Calculated properties

Crystal & Case & Functional & Remark & Log10 of the reaction probability per collision from the gas (300 °C, if the layer doesn't block it) \\
\hline
CH$_{3}$OH* dissociation to CH$_{3}$O* + H* on CO/Mo(321) with 9.0 CO species/nm² & 1.11 nm² cell & harmonic transition-state theory on optB88-vdW//rev-vdW-DF2 & the same calculation in rev-vdW-DF2 missed its lab check on clean surfaces' barriers; the layer has a lower arrangement that the search missed; the layer rearranges into a higher form than its reference, and a lower one may exist; the search may have missed a lower arrangement of the layer; any barrier to entering the layer is left out & -0.1 \\
CH$_{3}$CH(CH$_{3}$)OH* dissociation to CH$_{3}$C(CH$_{3}$)OH* + H* on C$_{2}$H$_{5}$/Ru(0001) with 4.9 C$_{2}$H$_{5}$ species/nm² & 1.02 nm² cell & harmonic transition-state theory on RPBE//rev-vdW-DF2 & the layer has a lower arrangement that the search missed; the search may have missed a lower arrangement of the layer; may be too fast, as any rise to the separated fragments isn't counted & -26.2 \\